PBEsol gives VO (P4/nmm) (remark: without LO-TO splitting) a top optical phonon of 488 cm-1.

r2SCAN+rVV10 predicts that Mg3BN3 (P63/mmc) (+1.5% biaxial strain in the (0001) plane) has an energy relative to the unstrained cell of 3.669 meV/atom and a mean in-plane stress, positive in tension of 3.297 GPa.